Simulation summary

r²SCAN+rVV10 predicts that Bi3La8SbTe4 (R-3m, #166) has a d_NN(La–Sb) of 3.23 angstrom, a d_NN(La–Bi) of 3.26 angstrom and a d_NN(La–Te) of 3.27 angstrom.
r2SCAN meta-GGA predicts that La3BC2Br2 (Pnma, #62) has a d_NN(B–C) of 1.48 angstrom, a d_NN(La–C) of 2.49 angstrom, a d_NN(La–B) of 2.69 angstrom and a d_NN(La–Br) of 3.12 angstrom.
r2SCAN meta-GGA predicts that SrSn(AsO4)2 (P-3) has a d_NN(As–O) of 1.65 angstrom, a d_NN(Sn–O) of 2.04 angstrom and a d_NN(Sr–O) of 2.91 angstrom.
r2SCAN meta-GGA predicts that La3CuGa3 (C2/m) has a d_NN(Ga–Ga) of 2.56 angstrom, a d_NN(Cu–Ga) of 2.60 angstrom and a d_NN(La–Ga) of 3.13 angstrom.